Computed values

Formula & Space group & System & Functional & Remark & Result & measured \\
\hline
Ru$_2$CoAl$_3$(101) surface & P4/mmm, No. 123 & 8.4 Å film & PBEsol & - & nearest-neighbor distance averaged over all atoms 2.470 angstrom; film thickness t from the outermost nuclear positions 7.147 angstrom; minimum distance between any two atoms 2.392 angstrom & - \\
SnSe(110) surface & I4/mmm, No. 139 & 12.1 Å film & HSE06 & doubtful: it includes the strain energy of another functional's geometry & specific surface energy 0.12 J/m2 & - \\
Rb2RuCl5Br & I4mm & - & SevenNet-0 (machine-learned potential) & - & B$_0$ 10 GPa & - \\
PtNi2Ag3O6 & C2/m & - & r2SCAN & - & a-axis length 5.230 angstrom; lattice constant b 9.042 angstrom; unit cell dimension c 6.418 angstrom & - \\
NbWMo$_2$(100) surface & Immm, No. 71 & 11.1 Å film & HISS & - & calculated band gap 0.00 eV & - \\
Mg5Ag5Zn2 & C2/m & Sn substituting for Zn, 1 in 6 & r2SCAN & - & density of states N(E) averaged over approximately E$_F$ ± 0.4 eV 0.284 states/eV per atom & - \\
In$_8$Sn$_3$ & C2/m, No. 12 & - & HSE12 & - & density of states N(E) averaged over approximately E$_F$ ± 0.4 eV 0.388 states/eV per atom & - \\
Mo$_2$C(10-10) surface & P-31m, No. 162 & 9.0 Å film & PBEsol & - & specific surface energy 3.46 J/m2 & - \\
Y2Pd4Sn & R-3m & (10-11) surface, 7.7 Å film & r2SCAN & - & electron work function 3.23 eV & - \\
Pt$_2$Se$_3$Te & Pm, No. 6 & - & BEEF-vdW & - & density of states N(E) averaged over approximately E$_F$ ± 0.4 eV 0.313 states/eV per atom & - \\
USbTe & P4/nmm, No. 129 & neutral uranium-site vacancy (V$_{\mathrm{U}}$), 24-atom cell & r2SCAN & - & density of states N(E) averaged over approximately E$_F$ ± 0.4 eV 0.864 states/eV per atom; spin polarization near the Fermi level 72.57 %; largest local spin magnetic moment μ$_{spin}$ 2.460 μ_B & - \\
RhPt$_3$In & Cmcm, No. 63 & - & r2SCAN+D3(BJ)-ATM & - & density of states N(E) averaged over approximately E$_F$ ± 0.2 eV 0.910 states/eV per atom & - \\
SrCuNiF6 & C2 & - & PBEsol+DMFT & - & max. long-lived d moment (PM state) 1.929 μ_B; maximum equal-time d-shell moment 1.947 μ_B & - \\
(100) AgNbSe3 surface & Cmcm & 5.2 Å film & HSE06 & - & electron work function 5.66 eV & - \\
HfTiTaPd(110) surface & P4mm, No. 99 & 4.6 Å film & r2SCAN+SOC & doubtful: it includes the strain energy of another functional's geometry & specific surface energy 2.00 J/m2 & - \\
CdSnCl$_6$(11-20) surface & R-3, No. 148 & 9.4 Å film & BEEF-vdW & doubtful: it includes the strain energy of another functional's geometry & specific surface energy 0.24 J/m2 & - \\
SrZnO$_2$(010) surface & Pnma, No. 62 & 8.3 Å film & HLE16 & - & ionization energy 5.15 eV & - \\
Pt2PdCu3 & P4/mmm & - & r2SCAN+SOC & - & calculated band gap 0.00 eV & - \\
Zr$_3$Fe$_3$NiGe$_2$ & P31m, No. 157 & - & r2SCAN+rVV10 & - & density of states N(E) averaged over approximately E$_F$ ± 0.4 eV 0.639 states/eV per atom; spin polarization near the Fermi level -27.12 %; largest local spin magnetic moment μ$_{spin}$ 2.844 μ_B & - \\
Pd$_6$NiAu$_2$Sn$_6$ & P3m1, No. 156 & indium substituting for tin (In$_{\mathrm{Sn}}$) (site 4 of 6), 1 in 18 & r2SCAN & - & substitution energy E$_{sub}$ -0.29 eV & - \\
TiRh$_5$As & P4/mmm, No. 123 & ruthenium substituting for rhodium (Ru$_{\mathrm{Rh}}$) (11-fold site), 1 in 20 & r2SCAN & - & a-axis length 3.909 angstrom; unit cell dimension c 6.703 angstrom; average bond length at the dopant site (11 nearest neighbors) 2.695 angstrom; relative change in mean atomic volume 0.019 % & - \\
NbS$_3$-I & - & - & vdW-DF-cx & - & calculated E$_g$ (direct) 0.659 eV & NbS3 (type II, P21/m): band gap 0.38 eV (Peierls (CDW) gap 2Δ, below the Peierls transition, resistivity) \\
Pt$_2$AuCu & R-3m, No. 166 & - & r2SCAN+D3(BJ) & - & V/N 14.8 Å³/atom & - \\
WSnS4 & - & sheet & r2SCAN & doubtful & electron work function 6.11 eV & - \\